{"formula": "Ru2Al3", "sg": "I4/mmm", "case": "neutral vacant Ru site, with pure ruthenium as the reservoir for the removed atom", "xc": "RPBE on rescaled r2SCAN geometries", "remark": "not checked against measurements", "formation energy [eV]": 2.3}
{"formula": "TiAl", "sg": "P4/mmm", "case": "neutral Ti vacancy, removed Ti referred to the pure element", "xc": "PBEsol on rescaled r2SCAN geometries", "remark": "not checked against measurements; run without spin, though r2SCAN would give the crystal moments", "formation energy [eV]": 2.0}
{"formula": "V2AlC", "sg": "P63/mmc", "case": "neutral C vacancy, removed C referred to the pure element", "xc": "RPBE on rescaled r2SCAN geometries", "remark": "not checked against measurements", "formation energy [eV]": 2.4}
{"formula": "ScAl", "sg": "Pm-3m", "case": "neutral vacant Al site, with pure aluminum as the reservoir for the removed atom", "xc": "RPBE on rescaled r2SCAN geometries", "remark": "not checked against measurements", "formation energy [eV]": 1.3}
{"formula": "Ti2CN", "sg": "I41/amd", "case": "neutral vacant Ti site, with pure titanium as the reservoir for the removed atom", "xc": "PBEsol on rescaled r2SCAN geometries", "remark": "not checked against measurements", "formation energy [eV]": 6.0}
{"formula": "IrAl", "sg": "Pm-3m", "case": "neutral vacant Al site, with pure aluminum as the reservoir for the removed atom", "xc": "r²SCAN", "remark": "not checked against measurements; the real crystal is probably full of vacancies, unlike this ideal one", "formation energy [eV]": 1.4}
{"formula": "Nb (niobium)", "sg": "Im-3m", "case": "neutral monovacancy", "xc": "r²SCAN", "remark": "not checked against measurements", "formation energy [eV]": 2.9, "measured": "Nb (bcc, Im-3m): vacancy formation energy 2.6 eV (positron annihilation)"}
{"formula": "Ti2AlC", "sg": "P63/mmc", "case": "neutral Al vacancy, removed Al referred to the pure element", "xc": "r²SCAN", "remark": "not checked against measurements", "formation energy [eV]": 3.1}
{"formula": "IrSi", "sg": "Pnma", "case": "neutral Ir vacancy, removed Ir referred to the pure element", "xc": "r2SCAN+rVV10 on rescaled r2SCAN geometries", "remark": "not checked against measurements", "formation energy [eV]": 1.9}
{"formula": "VN", "sg": "P-6m2", "case": "neutral V vacancy, removed V referred to the pure element", "xc": "r²SCAN", "remark": "not checked against measurements", "formation energy [eV]": 4.6}
{"formula": "Ti5Si3 (pentatitanium trisilicide)", "sg": "P63/mcm", "case": "neutral vacant Ti site, most favorable of the nonequivalent Ti sites, with pure Ti as the reference for the removed atom", "xc": "RPBE on rescaled r2SCAN geometries", "remark": "not checked against measurements", "formation energy [eV]": 2.7}